First-principles data

With rSCAN, we obtain for trimagnesium diarsenide (space group #224) (remark: doubtful: it includes the strain energy of another functional's geometry) a ΔE_f of -0.62 eV atom⁻¹. In experiments on Mg3As2 (cubic, Ia-3), the formation enthalpy is -421 kJ/mol.
With DFT (LDA), we obtain for Ca3SnSe4 (space group Pmmm) a ΔE_f of -1.67 eV atom⁻¹.
With DFT-PBEsol, we obtain for SnSi₃O₈ (space group #42) a ΔE_f of -2.46 eV atom⁻¹.
With DFT (r2SCAN), we obtain for TaNbMn₄ (space group #216) (remark: doubtful: it includes the strain energy of another functional's geometry) a ΔE_f of 0.03 eV atom⁻¹.
Calculations on antimony(III) iodide (space group #162) with DFT (r2SCAN) (remark: doubtful: it includes the strain energy of another functional's geometry) yield a ΔE_f of -0.55 eV atom⁻¹. Experimentally, SbI3 (R-3) has a formation enthalpy of -98 kJ/mol (298 K).
Calculations on germanium oxide (space group #182) with SevenNet-0 (machine-learned potential) yield a ΔE_f of -1.63 eV atom⁻¹. When GeO2 (phase not stated) is measured, the formation enthalpy is -1.855 eV/atom (298 K).
With AM05, we obtain for disodium peroxide (space group #123) a ΔE_f of -0.68 eV atom⁻¹. Measurements on Na2O2 (P-62m) find a formation enthalpy of -510.9 kJ/mol (298 K).
Calculations on ScInAlN₃ (space group #156) with PET-MAD-S 1.6 (machine-learned potential) yield a ΔE_f of -1.12 eV atom⁻¹.